r2SCAN meta-GGA predicts that Ag(O) Σ11 (113)/[11̄0] symmetric tilt grain boundary, fcc Ag host with O at the boundary (most energetically favourable site, 1 impurity atom per 0.70 nm²) has a minimum O-Ag distance from the solute of 2.32 angstrom, an O solute charge from Bader analysis of -1.04 e and a volume of the Voronoi polyhedron around the O solute of 11.9 Å³.